CsBiCuBr5 (C2/c); r2SCAN+rVV10; Cs-site Vzz: 7.65 ×10²¹ V/m²; asymmetry parameter η of the Cs EFG tensor: 0.13; abs(CQ) for Cs: 0.634 MHz; frequency of the uppermost Cs NQR line: 0.136 MHz; Bi-site Vzz: 16.0 ×10²¹ V/m²; asymmetry parameter η of the Bi EFG tensor: 0.23